{"formula": "K2In2S3Te", "sg": "C2", "case": "-1% biaxial strain in the (010) plane", "xc": "HSE06 hybrid DFT", "unit-cell edge length a [Å]": 11.73, "b lattice parameter [Å]": 7.278, "lattice parameter c [Å]": 7.356, "density ρ [g/cm3]": 3.437, "average nearest-neighbor distance ⟨dNN⟩ [Å]": 2.663, "shortest center-to-vertex distance in the Te coordination polyhedron [Å]": 2.786}